At the r2SCAN level, Y$_{2}$HfNbN$_{4}$ (P2/m) shows an electrons per atom (filled shells, N 2p) of 4.1 and a band centre from the Fermi level (filled shells, N 2p) of -4.78 eV.

According to r2SCAN+rVV10, La$_{6}$PdSb$_{2}$ (P$\bar{6}$2m) has an electrons per atom (filled shells, La 5d) of 2.2, a band centre from the Fermi level (filled shells, La 5d) of -1.53 eV, an electrons per atom (filled shells, La 4f) of 0.1, a band centre from the Fermi level (filled shells, La 4f) of -1.33 eV, an electrons per atom (filled shells, Pd 4d) of 9.1 and a band centre from the Fermi level (filled shells, Pd 4d) of -3.49 eV.

At the r2SCAN level, AcRhPO (P4/nmm) shows an electrons per atom (filled shells, P 3p) of 3.5, a band centre from the Fermi level (filled shells, P 3p) of -4.50 eV, an electrons per atom (filled shells, O 2p) of 4.6 and a band centre from the Fermi level (filled shells, O 2p) of -3.96 eV.

According to r2SCAN, NiPd$_{5}$Au$_{6}$ (Immm) has an electrons per atom (filled shells, Ni 3d) of 8.7, a band centre from the Fermi level (filled shells, Ni 3d) of -1.72 eV, an electrons per atom (filled shells, Pd 4d) of 9.4, a band centre from the Fermi level (filled shells, Pd 4d) of -2.11 eV, an electrons per atom (filled shells, Au 5d) of 9.7 and a band centre from the Fermi level (filled shells, Au 5d) of -4.15 eV.

According to r2SCAN, La$_{2}$Ni$_{15}$Au$_{2}$ (R$\bar{3}$m) has an electrons per atom (filled shells, La 5d) of 2.5, a band centre from the Fermi level (filled shells, La 5d) of -2.91 eV, an electrons per atom (filled shells, La 4f) of 0.2, a band centre from the Fermi level (filled shells, La 4f) of -1.90 eV, an electrons per atom (filled shells, Ni 3d) of 8.8 and a band centre from the Fermi level (filled shells, Ni 3d) of -1.90 eV.

According to r2SCAN+rVV10, AgAsSe3F6 (C2/m) has an electrons per atom (filled shells, Ag 4d) of 9.9, a band centre from the valence band top (filled shells, Ag 4d) of -2.64 eV, an electrons per atom (filled shells, As 4s) of 0.6, a band centre from the valence band top (filled shells, As 4s) of -11.63 eV, an electrons per atom (filled shells, As 4p) of 0.9 and a band centre from the valence band top (filled shells, As 4p) of -7.87 eV.

According to r2SCAN+rVV10, Ba2AlSe4 (P21/c) has an electrons per atom (filled shells, Ba 5p) of 6.0, a band centre from the valence band top (filled shells, Ba 5p) of -12.44 eV, an electrons per atom (filled shells, Al 3p) of 1.7, an electrons per atom (filled shells, Se 4p) of 5.0 and a band centre from the valence band top (filled shells, Se 4p) of -1.88 eV.

According to r2SCAN, La$_{2}$PdPt$_{3}$As$_{4}$ (P$\bar{4}$m2) has an electrons per atom (filled shells, Pt 5d) of 8.8, a band centre from the Fermi level (filled shells, Pt 5d) of -4.00 eV, an electrons per atom (filled shells, As 4s) of 1.6, a band centre from the Fermi level (filled shells, As 4s) of -11.74 eV, an electrons per atom (filled shells, As 4p) of 3.5 and a band centre from the Fermi level (filled shells, As 4p) of -4.34 eV.

According to r2SCAN, Sm$_{2}$AlGe$_{6}$ (C2/m) has an electrons per atom (filled shells, Sm 5d) of 2.3, a band centre from the Fermi level (filled shells, Sm 5d) of -2.95 eV, an electrons per atom (filled shells, Al 3p) of 2.0, a band centre from the Fermi level (filled shells, Al 3p) of -5.19 eV, an electrons per atom (filled shells, Ge 4s) of 1.3 and a band centre from the Fermi level (filled shells, Ge 4s) of -8.99 eV.

At the r2SCAN level, Y$_{3}$Ir$_{2}$Pd (Cmmm) shows an electrons per atom (filled shells, Y 4d) of 2.1, a band centre from the Fermi level (filled shells, Y 4d) of -2.80 eV, an electrons per atom (filled shells, Ir 5d) of 8.1, a band centre from the Fermi level (filled shells, Ir 5d) of -2.56 eV, an electrons per atom (filled shells, Pd 4d) of 9.3 and a band centre from the Fermi level (filled shells, Pd 4d) of -3.41 eV.

At the r2SCAN+U level, Ba$_{2}$FeWO$_{6}$ (Immm) shows an electrons per atom (filled shells, O 2p) of 5.1 and a band centre from the valence band top (filled shells, O 2p) of -3.73 eV.

According to r2SCAN, La$_{3}$Ru$_{3}$Al (Cmcm) has an electrons per atom (filled shells, La 5d) of 2.1, a band centre from the Fermi level (filled shells, La 5d) of -2.13 eV, an electrons per atom (filled shells, La 4f) of 0.2, a band centre from the Fermi level (filled shells, La 4f) of -1.53 eV, an electrons per atom (filled shells, Ru 4d) of 7.5 and a band centre from the Fermi level (filled shells, Ru 4d) of -1.86 eV.

According to r2SCAN, La$_{3}$Ni$_{4}$Zn$_{4}$ (Immm) has an electrons per atom (filled shells, La 5d) of 2.7, a band centre from the Fermi level (filled shells, La 5d) of -2.39 eV, an electrons per atom (filled shells, La 4f) of 0.2, a band centre from the Fermi level (filled shells, La 4f) of -1.46 eV, an electrons per atom (filled shells, Ni 3d) of 9.0 and a band centre from the Fermi level (filled shells, Ni 3d) of -1.68 eV.

According to r2SCAN+rVV10, Tl4GeCl6 (Cc) has an electrons per atom (filled shells, Cl 3p) of 5.4 and a band centre from the valence band top (filled shells, Cl 3p) of -1.96 eV.

According to r2SCAN, YNiAl$_{5}$ (P4/mmm) has an electrons per atom (filled shells, Y 4d) of 2.7, a band centre from the Fermi level (filled shells, Y 4d) of -2.75 eV, an electrons per atom (filled shells, Ni 3d) of 8.9, a band centre from the Fermi level (filled shells, Ni 3d) of -2.90 eV, an electrons per atom (filled shells, Al 3p) of 2.1 and a band centre from the Fermi level (filled shells, Al 3p) of -3.63 eV.

According to r2SCAN+U, Cs$_{2}$Ac$_{2}$PuO$_{6}$ (C2/m) has an electrons per atom (filled shells, Pu 6d) of 1.4, a band centre from the valence band top (filled shells, Pu 6d) of -2.80 eV, an electrons per atom (filled shells, Pu 5f) of 4.8, a band centre from the valence band top (filled shells, Pu 5f) of -1.14 eV, an electrons per atom (filled shells, O 2p) of 4.8 and a band centre from the valence band top (filled shells, O 2p) of -2.14 eV.

At the r2SCAN level, YSc$_{2}$Ir$_{9}$ (R$\bar{3}$m) shows an electrons per atom (filled shells, Y 4d) of 2.1, a band centre from the Fermi level (filled shells, Y 4d) of -3.03 eV, an electrons per atom (filled shells, Sc 3d) of 1.8, a band centre from the Fermi level (filled shells, Sc 3d) of -2.45 eV, an electrons per atom (filled shells, Ir 5d) of 7.9 and a band centre from the Fermi level (filled shells, Ir 5d) of -3.31 eV.

At the r2SCAN level, PtAu$_{2}$Sn$_{2}$Bi$_{2}$ (C2/m) shows an electrons per atom (filled shells, Pt 5d) of 9.0, a band centre from the Fermi level (filled shells, Pt 5d) of -3.54 eV, an electrons per atom (filled shells, Au 5d) of 9.6, a band centre from the Fermi level (filled shells, Au 5d) of -4.87 eV, an electrons per atom (filled shells, Sn 5s) of 1.7 and a band centre from the Fermi level (filled shells, Sn 5s) of -7.21 eV.

At the r2SCAN level, CaMgAuZn (F$\bar{4}$3m) shows an electrons per atom (filled shells, Au 5d) of 9.8, a band centre from the Fermi level (filled shells, Au 5d) of -4.70 eV, an electrons per atom (filled shells, Zn 3d) of 10 and a band centre from the Fermi level (filled shells, Zn 3d) of -7.47 eV.

According to r2SCAN+rVV10, C$_{16}$H$_{8}$O$_{3}$ (P$\bar{1}$) has an electrons per atom (filled shells, C 2p) of 2.7, a band centre from the valence band top (filled shells, C 2p) of -4.92 eV, an electrons per atom (filled shells, H 1s) of 0.7, a band centre from the valence band top (filled shells, H 1s) of -5.84 eV, an electrons per atom (filled shells, O 2p) of 4.4 and a band centre from the valence band top (filled shells, O 2p) of -4.40 eV.

According to r2SCAN, Ni$_{3}$Zn$_{2}$Al (P4/mmm) has an electrons per atom (filled shells, Ni 3d) of 9.0, a band centre from the Fermi level (filled shells, Ni 3d) of -2.09 eV, an electrons per atom (filled shells, Zn 3d) of 10, a band centre from the Fermi level (filled shells, Zn 3d) of -7.52 eV, an electrons per atom (filled shells, Al 3p) of 2.6 and a band centre from the Fermi level (filled shells, Al 3p) of -4.56 eV.

At the r2SCAN+rVV10 level, CsTl$_{3}$Po$_{2}$ (Immm) shows an electrons per atom (filled shells, Po 6p) of 4.4 and a band centre from the valence band top (filled shells, Po 6p) of -1.86 eV.

At the r2SCAN level, La2TiRh4Sb3 (P-4m2) shows an electrons per atom (filled shells, La 5d) of 2.2, a band centre from the Fermi level (filled shells, La 5d) of -2.39 eV, an electrons per atom (filled shells, La 4f) of 0.2, a band centre from the Fermi level (filled shells, La 4f) of -1.80 eV, an electrons per atom (filled shells, Ti 3d) of 2.7 and a band centre from the Fermi level (filled shells, Ti 3d) of -1.86 eV.

According to r2SCAN, MnNiRhAl (F$\bar{4}$3m) has an electrons per atom (filled shells, Mn 3d) of 5.6, a band centre from the Fermi level (filled shells, Mn 3d) of -2.96 eV, an electrons per atom (filled shells, Ni 3d) of 8.8, a band centre from the Fermi level (filled shells, Ni 3d) of -2.64 eV, an electrons per atom (filled shells, Rh 4d) of 8.5 and a band centre from the Fermi level (filled shells, Rh 4d) of -3.27 eV.